Computed values

| Crystal | Functional | Remark | Result |
|---|---|---|---|
| a single Ag adatom on Cu(100) under 1.5% of biaxial tension | r2SCAN+rVV10 | not checked against measurements | surface migration energy by the hopping mechanism, easiest direction 0.464 eV; barrier for replacement of a surface-layer atom by the adatom (exchange process) 0.945 eV |
| single Ru atom adsorbed on a pseudomorphic Ag single layer on Ru(0001) | r2SCAN+rVV10 | not checked against measurements; the added element's arrangement is assumed | surface migration energy by the hopping mechanism, easiest direction 0.025 eV |